HfZn2GeO6 (R3) by SevenNet-l3i5+D3(BJ) (machine-learned potential) -> elastic tensor component C44 84.63 GPa, Poisson's ratio (Voigt–Reuss–Hill average) 0.313, polycrystalline longitudinal sound velocity 6.469 km/s, transverse acoustic velocity vT in polycrystalline form 3.376 km/s, Debye characteristic temperature from elastic data 510.7 K
Sn2SSe (P4/mmm), lattice fixed to that of Cd2SSe by GGA-PBEsol -> elastic tensor component C44 2.01 GPa
scandium gallium nitride Sc2GaN3 (P-3m1) by SevenNet-0 (machine-learned potential) -> elastic tensor component C44 88.34 GPa
Co-Pt-Pd-Ni compound CoPtPd2Ni4 (P4mm) by EAM (force field) -> elastic tensor component C44 91.66 GPa, Poisson's ratio (Voigt–Reuss–Hill average) 0.355, polycrystalline longitudinal sound velocity 4.764 km/s, transverse acoustic velocity vT in polycrystalline form 2.261 km/s, Debye characteristic temperature from elastic data 327.9 K